Q: What does PBEsol give for the B adatom on the (100) surface of Cu in No. 225 ((9 -1 1) vicinal, unreconstructed, [011] step direction, terrace width 11.4 Å, 1 B/7.6 Å of step, B at step with 2 Cu(foot) + 2 Cu(terrace) neighbours)?
A: The height h above the ideal (unrelaxed) step edge is -1.02 Å, the signed horizontal distance from the ideal, unrelaxed step edge (downhill positive) is 2.41 Å and the shortest boron-copper distance is 1.95 Å.

Q: What does PBEsol give for a foreign Ag atom on the (111) crystal face of Rh in No. 225 (Ag substituting for an edge Rh atom of the close-packed B-type step (triangular microfacet) on unreconstructed vicinal (332), terrace width 12.3 Å, one Ag per 8.0 Å of step)?
A: The height h above the ideal (unrelaxed) step edge is 0.14 Å, the signed horizontal distance from the ideal, unrelaxed step edge (downhill positive) is 0.06 Å and the shortest silver-rhodium distance is 2.74 Å.

Q: What does PBEsol give for a foreign Co atom on the (0001) crystal face of Ru in No. 194 (substitutional Co on a top-layer Ru site at the bottom of the B-type step (close-packed, triangular microfacet), one every 8.1 Å along the step, unreconstructed stepped (01-19) surface with alternating A/B steps and terraces averaging 10.5 Å wide)?
A: The height h above the ideal (unrelaxed) step edge is -2.16 Å, the signed horizontal distance from the ideal, unrelaxed step edge (downhill positive) is 0.77 Å and the shortest cobalt-ruthenium distance is 2.55 Å.

Task: estimate the PBEsol result for a foreign Cu atom on the (111) crystal face of Al in No. 225 (Cu adatom attached to the close-packed B-type step (triangular microfacet) of unreconstructed vicinal (332), terrace width 13.1 Å, one Cu per 8.5 Å of step).
Answer: height h above the ideal (unrelaxed) step edge -0.46 Å, signed horizontal distance from the ideal, unrelaxed step edge (downhill positive) 1.99 Å and shortest copper-aluminum distance 2.37 Å

Q: What does PBEsol give for a foreign Sb atom on the (110) crystal face of Mo in No. 229 (surface: vicinal (5 4 -1), unreconstructed, step direction: [1-11], terrace width: 11.5 Å, line density: 1 Sb per 8.1 Å of step, site: step edge, substituting Mo)?
A: The height h above the ideal (unrelaxed) step edge is 0.23 Å, the signed horizontal distance from the ideal, unrelaxed step edge (downhill positive) is 0.09 Å and the shortest antimony-molybdenum distance is 2.75 Å.

Q: What does PBEsol give for the Cl adatom on the (110) surface of AlRu in No. 221 (stepped (5 4 -1) surface, unreconstructed, step direction [1-11], 10.9 Å terrace width, Cl at the step site with 10.3 Å of step per Cl, bonded to 1 Al and 1 Ru on the terrace and 1 Ru on the step edge)?
A: The height h above the ideal (unrelaxed) step edge is 1.86 Å, the signed horizontal distance from the ideal, unrelaxed step edge (downhill positive) is -1.63 Å and the shortest chlorine-aluminum distance is 2.43 Å.